First-principles data

r2SCAN+rVV10 gives Al in place of Hf at the 180° domain wall on (010) in polar orthorhombic (Pca21) HfO2 (with the tetragonal pattern reversed and the polar layers in register, which is locally Pbca, charge -1, defect at (0, 0, 0) of the non-polar parent's cell, one defect per 53 Å² of wall) (remark: not checked against measurements; uncorrected for its images' field, which can attract the wall) a defect–wall interaction energy, with attraction counted as positive of 0.011 eV and an absolute value of the defect energy difference between the two domains of 0.000 eV.
PBEsol on r2SCAN+rVV10 geometries gives a pair of Mg and Hf atoms, each substituting for Al, at the 180° domain wall on the (112̄0) plane of wurtzite AlN (the armchair inversion boundary, charge 0, defect at (0.333, 0.667, 0) and (-0.333, 0.333, -0.5) of the non-polar parent's cell, one defect per 107 Å² of wall) (remark: not checked against measurements) a defect–wall interaction energy, with attraction counted as positive of 0.038 eV and an absolute value of the defect energy difference between the two domains of 0.067 eV.
r2SCAN on r2SCAN+rVV10 geometries gives a vacant O site at the 180° domain wall lying in the (100) plane of the polar o-phase (Pca2₁) of HfO₂ (with the tetragonal pattern kept and the polar layers in register, charge 0, defect at (0.25, 0.75, 0.25) of the non-polar parent's cell, 3-fold O site, one defect per 51 Å² of wall) (remark: not checked against measurements; the fixed cell favours places midway through a step) a defect–wall interaction energy, with attraction counted as positive of 0.109 eV.
LDA on r2SCAN+rVV10 geometries predicts that Zr impurity replacing Hf at the 180° DW on (100) in the polar o-phase (Pca2_1) of HfO₂ (with the tetragonal pattern kept and the polar layers in register, charge 0, defect at (0, 0, 0) of the non-polar parent's cell, one defect per 51 Å² of wall) (remark: not checked against measurements; the fixed cell favours places midway through a step) has a defect–wall interaction energy, with attraction counted as positive of 0.007 eV.